| Crystal | Symmetry | Method | Result |
|---|---|---|---|
| GeSi3O8 | P3221 | DFT-r2SCAN | me* in the ab plane 0.57 m₀; electron effective mass me* along the c direction 0.54 m₀ |
| V2Cr3Si3 | Ibam | DFT-r2SCAN | atomic volume 12.7 A^3/atom |
| CaFe2Si2B | P4/mmm | DFT-r2SCAN | (ρλ)_max (worst transport axis) 78.6 ×10⁻¹⁶ Ω m² |
| YbCr2Si2 | I4/mmm | DFT-r2SCAN | ΔHf -0.45 eV/atom |
| C2H8Cl2N4O2Zn | P-1 | r2SCAN+rVV10 | effective mass of electrons 0.68 m₀ |
| Cr(N2H5)2(SO4)2 | P-1 | r2SCAN+rVV10 | dNN(N–H) 1.02 Å; dNN(S–O) 1.47 Å; dNN(Cr–O) 2.03 Å |
| Ca2CoZnN | P4/mmm | DFT-r2SCAN | ε2 at 0.5 eV excluding the intraband (Drude) term 43; ε2 at 0.75 eV excluding the intraband (Drude) term 30; ε2 at 1 eV excluding the intraband (Drude) term 25; ε2 at 1.25 eV excluding the intraband (Drude) term 18; ε2 at 1.5 eV excluding the intraband (Drude) term 13; ε2 at 2 eV excluding the intraband (Drude) term 8.9 |
| C4H8Br2N4 | P21/c | r2SCAN+rVV10 | hole mass 2° off the bc-plane normal 17 m₀; b-axis hole effective mass 43 m₀ |
| C14H12Cl2CuN4S2 | P21 | r2SCAN+rVV10 | average QTAIM charge of Cu 1.02 e; average QTAIM charge of C 0.18 e; average QTAIM charge of N -1.30 e; average QTAIM charge of H 0.20 e; average QTAIM charge of S 0.25 e; average QTAIM charge of Cl -0.63 e |
| TiTaAl | P63/mmc | DFT-r2SCAN | bulk elastic modulus 156 GPa |
| FePt2Al4 | R-3m | DFT-r2SCAN | ΔHf -0.85 eV/atom |
| MnPO3F·2H2O | P-1 | r2SCAN+U+rVV10 | average QTAIM charge of Mn 1.63 e; average QTAIM charge of H 0.63 e; average QTAIM charge of P 3.88 e; average QTAIM charge of O -1.44 e; average QTAIM charge of F -0.85 e |
| Cs3(BF4)F2 | Cmc21 | DFT-HSE06 | calculated band gap Eg 6.75 eV |
| FrAlBr4 | Pnma | r2SCAN+rVV10 | Bader volume averaged over Fr sites 44.6 Å3; Bader volume averaged over Al sites 5.3 Å3; Bader volume averaged over Br sites 43.3 Å3 |
| CsGd(SO4)2 | R32 | DFT-r2SCAN | Cs 5p orbital occupancy per atom 6.0; centroid of the occupied Cs 5p PDOS (E_VBM = 0) -5.24 eV; Gd 5d orbital occupancy per atom 1.1; centroid of the occupied Gd 5d PDOS (E_VBM = 0) -4.13 eV; Gd 4f orbital occupancy per atom 7.1; centroid of the occupied Gd 4f PDOS (E_VBM = 0) -2.62 eV |
| Sc2MnAl | P4/mmm | DFT-r2SCAN | interband ε2 averaged over 800–2500 nm 28 |
| CaBi2MnO6 | R3 | r2SCAN+U | O 2p orbital occupancy per atom 5.0; centroid of the occupied O 2p PDOS (E_VBM = 0) -2.55 eV |
| Mo3Te2S4 | P3m1 | r2SCAN+rVV10 | bare plasma frequency ωpl 0.58 eV; rms Fermi velocity ⟨v_F²⟩^(1/2) 1.75 ×10⁵ m/s; ρ0λ product 281 ×10⁻¹⁶ Ω m²; lowest plasma frequency ωp 0.00 eV; ωp,max 0.71 eV; ρλ product along the best axis 187 ×10⁻¹⁶ Ω m² |
| LaMg11Cu | C2/m | DFT-r2SCAN | ΔHf -0.07 eV/atom |
| NbRuRhPt | Pmmm | DFT-r2SCAN | ε2 at 0.5 eV excluding the intraband (Drude) term 33; ε2 at 0.75 eV excluding the intraband (Drude) term 32; ε2 at 1 eV excluding the intraband (Drude) term 35; ε2 at 1.25 eV excluding the intraband (Drude) term 37; ε2 at 1.5 eV excluding the intraband (Drude) term 45; ε2 at 2 eV excluding the intraband (Drude) term 52 |
| Y2CuAg | P4/mmm | DFT-r2SCAN | average QTAIM charge of Y 1.54 e; average QTAIM charge of Cu -1.58 e; average QTAIM charge of Ag -1.51 e |
| MgRuAl4 | Pmma | DFT-r2SCAN | calculated band gap Eg 0.00 eV |
| Sc2S | P63/mmc | DFT-r2SCAN | Sc 3d orbital occupancy per atom 1.9; Sc 3d-band center vs. EF (occupied states) -1.91 eV; S 3p orbital occupancy per atom 4.8; S 3p-band center vs. EF (occupied states) -4.94 eV |
| La4RuIn2 | P21/m | DFT-r2SCAN | lanthanum 5d density of states at the Fermi energy per eV per lanthanum atom 0.68; lanthanum 4f density of states at the Fermi energy per eV per lanthanum atom 0.086; ruthenium 4d density of states at the Fermi energy per eV per ruthenium atom 0.41; indium 5s density of states at the Fermi energy per eV per indium atom 0.020; indium 5p density of states at the Fermi energy per eV per indium atom 0.52 |